| crystal | case | method | remark | smallest-magnitude principal value of the ¹⁷⁷Hf hyperfine tensor [MHz] | intermediate-magnitude principal value of the ¹⁷⁷Hf hyperfine tensor [MHz] | ¹⁷⁷Hf A-tensor eigenvalue of largest magnitude [MHz] |
|---|---|---|---|---|---|---|
| monoclinic HfO2 | (Ba_Hf + W_Hf) complex, charge -1, spin 1/2, about C1 symmetry, nucleus: Hf with 7 O at 2.04 to 2.30 Å, 3.4 Å from the atom with the most spin | HSE06 hybrid DFT | hardly checked against measurements for such a metal; the isotropic part lacks core polarization | 24.3 | 25.2 | 27.9 |